HSE06 on r2SCAN geometries run on amorphous In-Ga mixed oxide with a molar In-to-Ga ratio of 1:1, O atom (bonded to 2 In and 2 Ga; to 2 In and 1 Ga without the defect; 3.42 Å from the defect) at an O vacancy holding two H (charge 0; as two H on metals; the missing O was bonded to 3 Ga; nearest metals Ga at 1.6 Å, Ga at 2.1 Å, Ga at 2.4 Å, In at 3.3 Å and Ga at 3.4 Å) (remark: such values missed their lab check; a learned potential made the glass; includes a lasting rearrangement of the glass) finished: ¹⁷O quadrupole coupling constant (C_Q) = 3.42 MHz